Calculated properties

| Compound | Case | Method | Remark | Result |
|---|---|---|---|---|
| amorphous SiO2 with 4.1 OH per nm² | O atom (in C7H6O; bonded to C, and to Si of the surface; accepting an H bond from O) of reacted benzaldehyde (inserted into a surface Si-O bond), coverage 0.69 per nm² | r2SCAN ΔSCF on r2SCAN+rVV10 geometries | its lab check passed, but had no case like this; one small patch, and a learned potential made the glass; the surface is metastable, as it has a lower form; other products may be lower | O 1s core ionization energy (relative to the vacuum level of the surface with no adsorbate, calibrated using one experimental peak) 538.41 eV; O 1s relative binding energy (substrate line set to zero) 0.20 eV; O 1s core-level shift excluding final-state screening, relative to the same line of the substrate 0.51 eV; final-state (screening) contribution to the O 1s binding energy shift from the substrate line -0.31 eV |
| hydroxylated (-111) surface of monoclinic HfO2 (2.3 terminal OH/nm², 2.3 bridging OH/nm², 2.3 H2O/nm²) | O atom (in C2H3O2; bonded to C; accepting 3 H bonds from O) of reacted acetic acid (split into C2H3O2 (on Hf) and H (on O)), surface coverage 0.76 nm⁻² | HSE06 ΔSCF on r2SCAN+rVV10 geometries | its lab check passed, but had no case like this; other products may be lower | O 1s core ionization energy (relative to the vacuum level of the surface with no adsorbate, calibrated using one experimental peak) 536.64 eV; O 1s relative binding energy (substrate line set to zero) 1.92 eV |